Computed values

α-cristobalite SiO2(101) surface with 4.9 single silanol groups per nm², band of the O-H stretch of OH bonded to Hf (the higher in wavenumber of 2 such; one mode per cell) at the reacting site after the step Hf-O-H* + Ti(OMe)4 → Hf-O-Ti(OMe)3* + MeOH (earlier: HfCl4 binds at O-H and loses Cl as HCl, then H2O replaces the grafted group's Cl with OH, releasing HCl (three times)), 1.6 nm² surface cell
functional: r²SCAN+rVV10
remark: the product may have lower forms
average bond length for the stretching mode: 0.957 angstrom
Cartesian interatomic force constant along the bond: 52.4 eV/Å²